Crystal, Symmetry, Method, Remark, Excess enthalpy over a mechanical mixture of P-3m1 Ba₂Ni₃ and P-3m1 Ba₂Pt₃ [meV/atom]
Ba2NiPt2, P-3m1, LAK, doubtful: it includes the strain energy of another functional's geometry, -75.02